Simulation summary

According to PBEsol, F at the Σ7 (321)[-111] symmetric tilt grain boundary in bcc Mo (1.08 solute atoms per nm²) (remark: the same calculation in r2SCAN missed its lab check) has an E_seg at the most stable site (reference: most stable site in bulk Mo, negative = bound) of -2.57 eV.
At the r²SCAN ΔSCF level, an O atom (neighbours In at 2.10 Å (which has 5 O), In at 2.17 Å (5 O), In at 2.27 Å (5 O), In at 2.39 Å (6 O); 2.72 Å from the defect) at an O vacancy (charge 0; the missing O was bonded to 4 In; nearest metals In at 2.0 Å, In at 2.0 Å, In at 2.4 Å, In at 2.7 Å and In at 4.0 Å) in In₂O₃ in the amorphous phase (remark: not checked against measurements; a learned potential made the glass; it may ionize in a larger cell) shows an O 1s core-level binding energy shift relative to the O average in the defect-free film of 0.29 eV.
According to harmonic transition-state theory on optB88-vdW//rev-vdW-DF2, the reaction cyclo[CH2CH2CH2CHCHCH]* → chd* + H* on Al-terminated RuAl(100) (chd: 1,3-cyclohexadiene) (remark: the same calculation in rev-vdW-DF2 missed its lab check on barriers) has a log10 of the forward rate constant in s⁻¹ at 200 °C of 0.8, a log10 of the forward rate constant in s⁻¹ at 300 °C of 2.9, a log10 of the forward rate constant in s⁻¹ at 400 °C of 4.4 and a log10 of the site-normalized backward rate constant in s⁻¹ at unit coverages, 300 °C of 2.5.
According to ωB97M-V/SMD//B3LYP-D4 with no outer waters, [Mn(NH₃)₃(OH)(H₂O)]⁺ in aqueous solution (trigonal bipyramidal, sextet) has a HOMO level of -8.652 eV, a LUMO energy level (E_LUMO, potentially a diffuse state) of 0.621 eV, a solvation energy ΔE_solv in implicit solvent of -329.5 kJ mol⁻¹ and a molecular dipole moment referenced to the center of mass of 11.59 D.
According to rev-vdW-DF2, the dissociation of adsorbed Al(CH₃CH(CH₃)O)Cl into Al(CH₃CH(CH₃)O)* and Cl* on Al-terminated γ-TiAl(110) has a breaking Al-Cl bond distance at the TS of 3.39 Å, a ν_imag of the transition state (magnitude, slab frozen) of 44 cm^-1, a net Bader charge on the adsorbate in the activated complex of -0.98 e and a zero-point energy correction to the forward activation energy of -0.02 eV.
According to r²SCAN+rVV10, MoCl5 adsorbed on a full inhibitor layer of acetic acid (bound by AcOH → C2H3O2* + ½ H2; 6.7 per nm²) on bare Cu(111) surface (supercell area of 1.48 nm²) (remark: the adsorbed precursor is ionized, so this holds only at about one per cell) has a nearest-neighbour distance from the molecule's Mo to inhibitor H of 3.07 Å, a vertical position of the precursor's Mo atom relative to the topmost non-hydrogen atom of the unperturbed layer, positive above of 3.3 Å and a net Bader charge on the adsorbed molecule of -0.64 e.
At the r²SCAN+rVV10 level, the band of the antisymmetric Hf-O stretch of O bonded to three Hf (mixed with the Hf-F stretch of F bonded to Hf; skeletal bend at Hf bonded to F and five O; one mode per cell) on non-crystalline HfO₂ with fluorine at an areal density of 6.7 atoms/nm² (simulation cell of 1.2 nm²) (remark: not checked against measurements; one small patch, and a learned potential made the glass) shows an integrated IR absorption intensity per cell, polarised along the surface normal of 3.9 km/mol.
According to rev-vdW-DF2 on r²SCAN+rVV10 geometries, the reaction Si-C + HF → Si-F + H-C of one molecule with one Si-C bond in amorphous SiCN:H dielectric whose H atomic fraction is 39% (represented by Si₃₆N₂₂C₂₈H₅₄) (one 1.87 Å bond, chosen for its low-lying saddle point, between the attacked Si (bonded to 4 C) and the leaving C (bonded to 1 H and 3 Si, at 85°, 104° and 123° to the bond)) (remark: the same calculation in r2SCAN+rVV10 missed its lab check on reaction energies; the glass is a bond-switching model) has a ΔE_rxn (vs. free molecule + empty glass, negative = favourable) of -1.40 eV.